At the PBEsol ΔSCF on r²SCAN geometries level, the F_O-Na_Zn complex in wurtzite zinc oxide (charge 0, atom: O with 3 Zn at 1.91 to 1.92 Å and 1 Na at 2.16 Å, 2.2 Å from the defect) (remark: such values missed their lab check) shows a ΔEB(O 1s) relative to the perfect crystal of -0.70 eV.